Computed values

A two-dimensional structure of vanadium diselenide [P-6m2] (4L) was studied in r2SCAN+D3(BJ), where its cleaving energy equals 0.45 J m-2.

A two-dimensional structure of Al1 In1 Se3 [R3m] (1 monolayer) was studied in r2SCAN+D3(BJ), where its cleaving energy equals 0.33 J m-2.